According to SCAN, TaMoCN (Pmm2) has a calculated band gap of 0.0 eV. At the GW (G₀W₀@PBE) level, rock-salt SrO (Fm-3m) (at 4 GPa) shows a calculated band gap of 4.9 eV. In the lab, SrO (Fm-3m) at ambient pressure shows a band gap of 5.8 eV.